{"compound": "Pb2HfZr5O14 (lead hafnium zirconium oxide)", "space_group": "Pm", "method": "SevenNet-l3i5+D3(BJ) (machine-learned potential)", "mixing enthalpy with respect to P21/m PbZr3O7 and P21/m PbHf3O7 [meV/atom]": 0.403}
{"compound": "Ru3PtAl4", "space_group": "R-3m", "system": "(11-20) surface, 10.5 Å film", "method": "rVV10", "WF [eV]": 4.92}
{"compound": "Hf2TaGe2", "space_group": "P4/mbm", "method": "DFT (r2SCAN)", "cell parameter a [Å]": 6.913, "unit-cell parameter c [Å]": 3.725}
{"compound": "Ti-Pt-Pd compound Ti2Pt2Pd", "space_group": "P4/mbm", "system": "(100) slab, 14.6 Å thick film", "method": "hybrid DFT (HSE06)", "calculated band-gap energy [eV]": 0.00}
{"compound": "Cs2H4AsPO8", "space_group": "C2", "method": "hybrid DFT (HSE06)", "average distance from P to its 4 nearest neighbors [Å]": 1.542, "average distance from As to its 4 nearest neighbors [Å]": 1.699}
{"compound": "Mg-Rh-Pt-Au compound Mg4Rh2PtAu", "space_group": "R-3m", "system": "neutral Pt monovacancy, 32-atom simulation cell", "method": "TASK", "electronic DOS in a window of about ±0.4 eV centered on the Fermi energy [states/eV per atom]": 0.234}
{"compound": "MnAs2F12", "system": "neutral F monovacancy (site 2 of 6) in a sheet, 45-atom simulation cell", "method": "DFT (PBEsol)", "remark": "doubtful", "E_vac − E_VBM [eV]": 7.89}
{"compound": "ScAg2InO4 (scandium silver indium oxide)", "space_group": "P-3m1", "system": "(10-10) slab, 11.2 Å thick film", "method": "SevenNet-0 (machine-learned potential)", "γ_surf [J m⁻²]": 0.61}
{"compound": "Sc2Bi2Sb2Te9", "space_group": "Cm", "system": "ultrathin sheet, 1 ML", "method": "MACE-MPA-0+D3(BJ) (machine-learned potential)", "formation energy [eV atom⁻¹]": -0.44}
{"compound": "Eu-Zn-In compound Eu2Zn3In", "space_group": "Cm", "method": "PET-OMat-S (machine-learned potential)", "v_t (polycrystal) [km/s]": 1.673, "θ_D from elastic constants [K]": 192.4}
{"compound": "Ta5Ni", "space_group": "Cmmm", "method": "PET-OMat-S (machine-learned potential)", "formation energy [eV atom⁻¹]": -0.01}
{"compound": "BaCuSO", "space_group": "Pmmm", "method": "WC", "remark": "doubtful: it includes the strain energy of another functional's geometry", "mixing enthalpy with respect to P4/mmm BaCuO2 and P4/mmm BaCuS2 [meV/atom]": 204.0}
{"compound": "Fr2NiCl6 (francium nickel chloride)", "space_group": "Fm-3m", "system": "(110) slab, 3.6 Å thick film", "method": "hybrid DFT (HSE06)", "calculated minimum direct band gap [eV]": 2.305}
{"compound": "HfB12 (hafnium boride)", "space_group": "Fm-3m", "system": "substitutional Ga impurity at the B site, dopant: Ga, 2.08%", "method": "DFT (r2SCAN)", "electronic DOS in a window of about ±0.4 eV centered on the Fermi energy [states/eV per atom]": 0.112}
{"compound": "K6CuSi2O8", "space_group": "P-1", "system": "S substituting for O (site 3 of 4), 12.5% S", "method": "PBEsol+D3(BJ)", "total spin moment per cell [Bohr magnetons]": 1, "maximum site-projected spin moment [Bohr magnetons]": 0.497}
{"compound": "alpha-Rb2Te(001) slab", "system": "10.9 Å thick film", "measured": "Rb2Te (phase not stated): electron affinity 0.5 eV", "method": "DFT (r2SCAN)", "electron affinity χ [eV]": 1.15}